Computed values

Calculations on Co₆MoNb (space group P4/mmm) with MACE-MPA-0 (machine-learned potential) yield a bulk modulus K of 206 GPa.